{"formula": "tetragonal Au4Cu3Mg (116)", "sg": "I4/mmm, No. 139", "xc": "r²SCAN", "work function [eV]": 4.48}